Simulation summary

gas-phase reaction Ti(SiH3)4 → Ti(SiH3)3 + SiH3 by a collision-limit estimate on CCSD(T)//PBE0-D3(BJ) (remark: not checked against measurements; a species has a lower, rearranged form) → upper bound on log10(k∞/s⁻¹) at 200 °C -1.0, upper bound on log10(k∞/s⁻¹) at 300 °C 2.4, upper bound on log10(k∞/s⁻¹) at 400 °C 4.8
pair of neutral Ar and Ga atoms in vacuum, lowest state found, a positive value means Ga is the positive end of the dipole by scalar-relativistic r2SCAN → μ(R = 1.1 Å) -4.59 D, μ(R = 1.2 Å) -4.91 D, μ(R = 1.3 Å) -5.08 D, μ(R = 1.4 Å) -5.12 D, μ(R = 1.5 Å) -5.02 D, μ(R = 1.6 Å) -4.83 D
GaAs (gallium monoarsenide) (No. 216), ordered alloy formed by replacing 1 out of every 8 Ga atoms with B, charge-neutral Ga7BAs8 cell with F-43m symmetry, under [111] uniaxial tensile stress, remaining stresses zero by HSE06 on r2SCAN geometries (remark: on a coarse k-mesh that may miss the band edges) → E_LUMO − E_HOMO at the r²SCAN σ_max (0 in case of carrier doping by the impurity) 0.47 eV
amorphous SiO2 with 4.1 OH/nm², reaction O-H* + HfCp2Cl2 → O-Hf(C5H5)2Cl* + HCl (HfCp2Cl2 = dichlorobis(cyclopentadienyl)hafnium) at a full inhibitor layer of (dimethylamino)trimethylsilane (bound by SiMe3(NMe2) + H* → SiC3H9* + C2H7N; 2.8 per nm²), 1.45 nm² supercell, gas pressure 10 Pa by transition-state theory on r2SCAN+rVV10 (remark: not checked against measurements; a higher saddle may lie on the way; one patch of a glass that a learned potential made; the slab has a lower form; with estimated vibrations) → lg(A/s⁻¹) for the forward reaction of the adsorbed reactant, T = 250 °C 10.6, log k (base 10, k in s⁻¹) for the surface reaction from the adsorbed state at 250 °C -19.2
BH3 on Ir(111) by detailed balance with unit sticking on r2SCAN+rVV10//rev-vdW-DF2 (remark: the same calculation in rev-vdW-DF2 missed its lab check on binding energies) → lg(k_des/s⁻¹) at T = 200 °C -17.8, lg(k_des/s⁻¹) at T = 300 °C -11.8, lg(k_des/s⁻¹) at T = 400 °C -7.6
BN (boron nitride) (No. 216), point defect F_N by r2SCAN with HSE06 band edges (remark: a further charge may be stable) → maximum stable charge state 2 e, lowest stable charge state q 0.00 e
substitutional Cl at the O site in a-InGaZnO with In:Ga:Zn = 10:1:1, at the oxygen site bound to gallium at 1.86 and 1.87 Å and to zinc at 1.97 Å before defect formation by HSE (remark: a learned potential made the glass; not checked against measurements; one site in one model; includes a lasting rearrangement of the glass) → energy change on filling the oxygen vacancy from ½Cl2 (charge 0 before and +1 after, Fermi level at the conduction band edge, negative if favourable) -2.98 eV, energy change on filling the oxygen vacancy from ½Cl2 (charge +2 before and +1 after, Fermi level at the conduction band edge, negative if favourable) -1.08 eV
NEt3 adsorbed on bare α-MoO3(010), coverage 0.77 per nm², intact by r2SCAN+rVV10 (remark: the gap nearly closes, so it's sensitive to the cell and method) → q_ads (Bader, net) 0.65 e, vacuum-level change caused by the adsorbate -1.87 eV, absolute Hirshfeld spin moment of the adsorbate 0.64 μB